DFT results

compound	space group	case	functional	density of states within about 0.4 eV of the Fermi energy [states/eV per atom]
trigonal ordered Sn$_{0.5}$Ge$_{0.5}$C$_{2}$	#156	-	DFT (r2SCAN)	0.215
NbW2Mo8	C2/m	+2.4% biaxial strain in the (001) plane	rev-vdW-DF2	0.603